DFT results

| compound | system | functional | remark | result |
|---|---|---|---|---|
| (111) surface of germanium with every outermost atom terminated by a single hydrogen atom | etch step (*Ge)SiBr3 → *GeBr + SiBr2(g) (SiBr2 leaving), cell area 1.25 nm² | HSE06-D3(BJ)//r2SCAN+rVV10 with a ωB97M-V cluster correction | r2SCAN+rVV10 missed its lab check on desorption | ΔE_r (final state: separated products) 1.98 eV; desorption energy of the gas-phase product 0.49 eV |
| the reaction CH3OH* → CH3O* + H* on Al/Cu-terminated η2-CuAl(001) (axes b < c < a) | - | rev-vdW-DF2 | not checked against measurements | ΔE_rxn (species adsorbed separately) -0.80 eV |
| reaction MoHCp2* → MoH(Cp)* + (Cp)* on Si-terminated Mo5Si3(110) | - | rev-vdW-DF2 | this method puts whole depositions too far uphill | ΔE_rxn (species adsorbed separately) -0.97 eV |
| the reaction MoF6* → MoF5* + F* on Mo/Si-terminated tetragonal MoSi2(110) | - | optB88-vdW//rev-vdW-DF2 | this method puts whole depositions too far uphill | ΔE_rxn (species adsorbed separately) -1.68 eV |
| decomposition of NH2* to NH* and H* on the Sc/Si-terminated (010) surface of ScSi indexed with c < a < b | - | r2SCAN+rVV10//rev-vdW-DF2 | not checked against measurements | ΔE_rxn (species adsorbed separately) 0.61 eV |
| amorphous Si30B8O72 (borosilicate glass, 4 B : 15 Si) | reaction Si-O + HCl → Si-Cl + H-O of one molecule with one Si-O bond, averaged over 3 representative bonds | r2SCAN on r2SCAN+rVV10 geometries | the same calculation in r2SCAN+rVV10 missed its lab check on reaction energies; the glass is a bond-switching model | reaction energy relative to the gas-phase molecule and the pristine glass (negative = exothermic) 1.19 eV |
| bond cleavage in CH3CH2OH* to yield CH3CH2O* and H* on Ru(0001) with an acetylacetonate adlayer of 2.5 ligands nm⁻² | 1.59 nm² cell, acac: acetylacetonate | RPBE//rev-vdW-DF2 | not checked against measurements; an adsorbed state may be short-lived | ΔE_rxn (species adsorbed separately) -0.51 eV |
| the reaction CHCCCC* → CHCCC* + C* on Al/Ru-terminated RuAl(110) | - | RPBE//rev-vdW-DF2 | not checked against measurements | ΔE_rxn (species adsorbed separately) -0.38 eV |
| dissociation of adsorbed BHOC(CH3)(CHC(CH3)(O)) into acac* and BH* on Ir(100) | acac: acetylacetonate | rev-vdW-DF2 | not checked against measurements | ΔE_rxn (species adsorbed separately) -0.39 eV |
| ZnF2(110) plus one ZnF2 unit | ligand transfer F* + HCl → Cl* + HF, which hands Cl to the added Zn atom (originally bonded to 5 F), 1.65 nm² supercell | RPBE//r2SCAN+rVV10 | not checked against measurements; the product has a lower form | overall reaction energy, separated reactants to separated products -0.59 eV; desorption energy (E_des) of the gas-phase product 0.16 eV |
| amorphous LaAlO3 network | reaction Al-O + H2 → Al-H + H-O of one molecule with one Al-O bond, at one 1.71 Å bond selected for low product energy, attacked Al coordinated by 4 O, leaving O by 1 Al and 2 La, its other bonds at 128° and 130° to the breaking bond | r2SCAN+rVV10 | this method missed its lab check on reaction energies; a learned potential made the glass; other bonds change too; the search is unsure in glasses with a metal; the molecule splits at another bond first; the attacked bond doesn't fully break | reaction energy relative to the gas-phase molecule and the pristine glass (negative = exothermic) -0.04 eV |
| a-SiCN:H (21 at.% H, Si46N32C26H28) | reaction Si-C + H2 → Si-H + H-C of one molecule with one Si-C bond, lowest-lying among such bonds considered | r2SCAN+rVV10 | this method missed its lab check on reaction energies; the glass is a bond-switching model; this glass's gap and easiest reactions may be those of defects | reaction energy relative to the gas-phase molecule and the pristine glass (negative = exothermic) -1.49 eV |
| the reaction Ni(C2H5)Cl* → Ni(C2H4)Cl* + H* on Al-terminated Ni2Al3(10-11) | - | r2SCAN+rVV10//rev-vdW-DF2 | this method puts whole depositions too far uphill; a bond is so stretched that an adsorbate may be little more than its pieces | ΔE_rxn (species adsorbed separately) -0.09 eV |
| amorphous TeO2 | reaction Te-O + HF → Te-F + H-O of one molecule with one Te-O bond, at one 1.84 Å bond picked for a low transition state and for a low product, with the attacked Te bonded to 3 O, and the leaving O to 1 Te | r2SCAN on r2SCAN+rVV10 geometries | the same calculation in r2SCAN+rVV10 missed its lab check on reaction energies; a learned potential made the glass; the molecule splits at another bond first; the attacked bond doesn't fully break | reaction energy relative to the gas-phase molecule and the pristine glass (negative = exothermic) -1.01 eV |
| amorphous GeSe network | reaction Ge-Ge + H2O → Ge-OH + H-Ge of one molecule with one Ge-Ge bond, lowest-lying among such bonds considered | rev-vdW-DF2 on r2SCAN+rVV10 geometries | the same calculation in r2SCAN+rVV10 missed its lab check on reaction energies; a learned potential made the glass | reaction energy relative to the gas-phase molecule and the pristine glass (negative = exothermic) 0.14 eV |
| Co(CH3N(CH3)CH2CHN(CH3)CH3)Cl2* → CoCl2* + CH3N(CH3)CH2CHN(CH3)CH3* over the Co/Si-terminated CoSi2 (110) surface | - | rev-vdW-DF2 | this method puts whole depositions too far uphill | ΔE_rxn (species adsorbed separately) -0.81 eV |
| the reaction cyclo[C(CH2O)CHCHCHCH]* + O* → cyclo[C(CHO)CHCHCHCH]* + OH* on Pt(111) | - | RPBE//rev-vdW-DF2 | not checked against measurements | ΔE_rxn (species adsorbed separately) -0.44 eV |
| fragmentation of adsorbed AlH(CH2CHCH2) into AlH and CH2CHCH2 adspecies on Al-terminated NiAl(100) | - | r2SCAN+rVV10//rev-vdW-DF2 | this method puts whole depositions too far uphill | ΔE_rxn (species adsorbed separately) -0.69 eV |
| amorphous WO3 | reaction W-O + HBr → W-Br + H-O of one molecule with one W-O bond, at one 1.76 Å bond picked for a low product, with the attacked W bonded to 5 O, and the leaving O to 2 W at an angle of 126° to the bond | PBE0-D3(BJ) on r2SCAN+rVV10 geometries | the same calculation in r2SCAN+rVV10 missed its lab check on reaction energies; a learned potential made the glass; its cells are open ones, with large voids; the search is unsure in glasses with a metal; the molecule splits at another bond first | reaction energy relative to the gas-phase molecule and the pristine glass (negative = exothermic) -1.02 eV |
| elementary step cyclo[CH(O)CHCHCHCH]* + O* -> cyclo[CCHCH(O)CHCH]* + OH* on the Rh(100) surface | - | optB88-vdW//rev-vdW-DF2 | not checked against measurements | ΔE_rxn (species adsorbed separately) 0.48 eV |
| reaction NH* + O* → OH* + N* on Al-terminated D023-ZrAl3(110) | - | RPBE//rev-vdW-DF2 | not checked against measurements | ΔE_rxn (species adsorbed separately) 0.58 eV |
| the reaction SiF4* → SiF3* + F* on Ru/Si-terminated CsCl-type RuSi(110) precovered with 3.1 Cl per nm² | 0.97 nm² cell | optB88-vdW//rev-vdW-DF2 | not checked against measurements | ΔE_rxn (species adsorbed separately) -0.46 eV |
| unpassivated NiO(100) surface | etch step PF3(g) → F (on 1 Ni) + PF2 (on 1 O), which forms POF2, where the POF2 is held as an anion (PF3 breaking its P-F bond), 1.38 nm² supercell | r2SCAN+rVV10 | not checked against measurements; no Hubbard U | energy change from the separated reactants to the product -0.03 eV |
| Hf(NH)F2(ads) → HfNF2(ads) + H(ads) on HfN(100) with mixed Hf/N termination | - | r2SCAN+rVV10//rev-vdW-DF2 | this method puts whole depositions too far uphill | ΔE_rxn (species adsorbed separately) -0.08 eV |
| W(C6H6)* + O* ⟶ W* + cyclo[CH(O)CHCHCHCHCH]* over W(110) | - | RPBE//rev-vdW-DF2 | this method puts whole depositions too far uphill; an adsorbate's ring lies on the surface, and has nearly left its metal | ΔE_rxn (species adsorbed separately) 1.72 eV |
| reaction Si2H6* → 2 SiH3* on Co/Si-terminated CoSi(100) precovered with 13.7 Si per nm² | supercell area of 1.17 nm² | r2SCAN+rVV10//rev-vdW-DF2 | not checked against measurements; the slab's lower magnetic state isn't used | ΔE_rxn (species adsorbed separately) -1.31 eV |
| Ti(CH3)Cl3(ads) → Ti(CH2)Cl3(ads) + H(ads) on Ti5Si3(0001) with mixed Si/Ti termination | - | r2SCAN+rVV10//rev-vdW-DF2 | this method puts whole depositions too far uphill; run without spin, with rev-vdW-DF2's change with spin added; the program warned about an electronic state | ΔE_rxn (species adsorbed separately) -1.30 eV |
| amorphous InGaZnO4 network | reaction In-O + HF → In-F + H-O of one molecule with one In-O bond, averaged over 3 representative bonds | r2SCAN+rVV10 | this method missed its lab check on reaction energies; a learned potential made the glass; the search is unsure in glasses with a metal; at some sites the attacked bond doesn't fully break | reaction energy relative to the gas-phase molecule and the pristine glass (negative = exothermic) -0.19 eV |
| a-SiO2 surface, OH coverage 4.1 nm⁻² | reaction O-H* + O-Co(iPr-amd)* → (O)2Co* + HiPr-amd (later ligand exchange; following O-H* + Co(iPr-amd)2 → O-Co(iPr-amd)* + HiPr-amd; the grafted Co is bonded to one O of the surface; iPr-amd = N,N'-diisopropylacetamidinato), 1.45 nm² supercell | RPBE//r2SCAN+rVV10 | not checked against measurements; its electronic state is in doubt; may be largely strain; one patch of a glass that a learned potential made; the initial surface has a lower form; the reference surface isn't in its lowest form | reaction energy including product desorption -0.74 eV; reaction energy, final state = products on the surface before desorption -1.56 eV |
| hydroxylated anatase TiO2(001) with 4.7×10¹⁴ cm⁻² terminal OH groups | reaction O-Ti(OiPr)3* → O-TiH(OiPr)2* + Me2C=O (β-hydride elimination; following O-H* + Ti(OiPr)4 → O-Ti(OiPr)3* + iPrOH; the grafted Ti is bonded to one O and one OH of the surface), 1.28 nm² supercell | ωB97M-V//r2SCAN+rVV10 | not checked against measurements | reaction energy including product desorption 2.51 eV; reaction energy to infinitely separated products (best site among those sampled) 2.18 eV; reaction energy, final state = products on the surface before desorption 1.83 eV; E_des of the gaseous product 0.68 eV |
| elementary step SiH2I2(ads) → SiH2I(ads) + I(ads) on CH2CHCH2-precovered (2.9 nm⁻²) δ-Ni2Si(100) with Ni termination, indexed in the b < a < c setting | supercell area of 1.05 nm² | RPBE//rev-vdW-DF2 | not checked against measurements; the layer rearranges into a higher form than its reference, and a lower one may exist; it may split as it lands | ΔE_rxn (species adsorbed separately) -0.13 eV |
| hydroxylated wurtzite ZnO(0001), with 5.6 bridging OH per nm² | reaction O-H* + O-ZnMe* → (O)2Zn* + CH4 (later ligand exchange; following O-H* + ZnMe2 → O-ZnMe* + CH4; the grafted Zn is bonded to one O and one OH of the surface), 1.08 nm² cell | RPBE//r2SCAN+rVV10 | not checked against measurements; may be largely strain; the polar slab has an unscreened field | ΔE_rxn (to separated products) 0.77 eV; reaction energy excluding product desorption 0.87 eV; desorption energy E_des of the gaseous product -0.10 eV |